DD-PBE0 on HSE06 geometries predicts that the P–P complex (P_{Si}–P_{Si}) in beta-silicon nitride [P6₃/m] (spin-1/2 center with charge +1 and roughly C1 symmetry) (remark: this charge is never the stable one) has a net spin on all the N atoms of 0.44 electrons, a net spin on all the P atoms of 0.49 electrons and a net spin on all the Si atoms of 0.08 electrons.